compound & case & functional & E_strained − E_unstrained [meV per atom] & mean in-plane stress σ∥ (positive = tensile) [GPa] \\
\hline
cubic perovskite barium zirconate & biaxially strained by -1.2% in the (110) plane & PET-MAD-S 1.6+D3(BJ) (machine-learned potential) & 4.304 & -4.010 \\